Al2AsTi6 (P-62m, #189) by PET-OMAD-S (machine-learned potential) -> shear modulus (Hill average) 58.33 GPa, Young's modulus (Hill average) 149.6 GPa, elastic constant C11 198.5 GPa, elastic constant C12 77.57 GPa, elastic constant C13 87.82 GPa, elastic constant C33 140.5 GPa
PbYAgS2Se (Cmcm) by AM05 (remark: doubtful: it includes the strain energy of another functional's geometry) -> formation energy -1.0 eV/atom
Ca2PSbSn2 (P4mm, #99) by PBEsol -> volume 28 Å³/atom
CaMg (Cmmm, #65) by PBEsol -> transverse speed of sound in a polycrystal 3.016 km/s, elastic Debye temperature 319.8 K
LiNbO3-type MgTiO3 (R3c), +1% biaxial strain in the (10-10) plane by rigid-ion Morse (force field) -> energy relative to the unstrained cell 2.323 meV/atom, mean in-plane stress, positive in tension 3.566 GPa
C2NTiV2 (C2, #5) by RPA@r²SCAN -> energy of mixing from Ti3C2N and V3C2N in the Immm structure 5.661 meV/atom
thortveitite (Sc2Si2O7) (C2/m), +1.2% biaxial strain in the (001) plane by MS1 -> energy relative to the unstrained cell 2.119 meV/atom, mean in-plane stress, positive in tension 2.803 GPa
InN6Sc4Y (Pm, #6) by PBEsol -> bulk modulus 196 GPa
Ag4AuNi (P4/mmm, #123), in the Rh4NiAu lattice by PBEsol -> density of states within about 0.2 eV of the Fermi level 0.386 states/eV per atom
Ti3Mo2WB6 (C2) by MACE-MPA-0 (machine-learned potential) -> lowest optical phonon at the zone centre (negative if imaginary) 165.3 cm⁻¹
RuTa2Ti (I4/mmm, #139) by PET-MAD-S 1.6 (machine-learned potential) (remark: without LO-TO splitting) -> highest zone-center phonon 258 cm-1
ZrPt2SSe5 (P3m1) by LDA -> density of states within about 0.2 eV of the Fermi level 0.127 states/eV per atom
Cu2O3Sr (Cmmm, #65), under 5 GPa by HSE06 -> density of states within about 0.4 eV of the Fermi level 0.230 states/eV per atom
Ag2CuSbTe4 (I-42m, #121) by r2SCAN -> lowest optical phonon at the zone centre (negative if imaginary) 36.83 cm⁻¹
CsLiS (P63/mmc, #194) by PBEsol (remark: doubtful) -> hole mass (harmonic mean over directions) 0.892 m_e
HfNi5 (Cmmm, #65) by MACE-MPA-0 (machine-learned potential) -> lowest optical phonon at the zone centre (negative if imaginary) 113.5 cm⁻¹
B5CZr6 (P4/mmm, #123) by SevenNet-l3i5 (machine-learned potential) (remark: without LO-TO splitting) -> highest zone-center phonon 571 cm-1
Al4N3P (P-43m), at 16 GPa by PBEsol -> lowest optical phonon at the zone centre (negative if imaginary) 230.9 cm⁻¹
GeO8Si2Sn (Immm, #71) by r2SCAN -> bulk modulus 268 GPa
CrRu2In (R-3m) by optB88-vdW (remark: not the ground state; doubtful: it includes the strain energy of another functional's geometry) -> formation energy 0.2 eV/atom
WH (P63/mmc) by HSE06 -> calculated band gap 0.0 eV
Al3PdTaTi (Amm2, #38) by HSE06 -> density of states within about 0.2 eV of the Fermi level 0.280 states/eV per atom
O4PtRu (Cmmm, #65), -2.4% (001) biaxial strain by HISS (remark: doubtful: the run may have ended in a false, metastable or unconverged electronic or spin state; without LO-TO splitting) -> highest zone-center phonon 890 cm-1
trigonal lithium niobate, under 12 GPa by r2SCAN -> mean lattice thermal conductivity at 300 K 8.509 W/(m K), lattice thermal conductivity across the c axis at 300 K 7.817 W/(m K), lattice thermal conductivity along the c axis at 300 K 9.892 W/(m K), mean lattice thermal conductivity at 300 K with a single isotope of each element 8.527 W/(m K) [experimental value: LiNbO3 (R3c) at ambient pressure: thermal conductivity = 4.6 W/(m K), thermal conductivity = 4.5 W/(m K) (single crystal, in the basal plane, 300 K), thermal conductivity = 4.4 W/(m K) (single crystal, along c, 300 K)]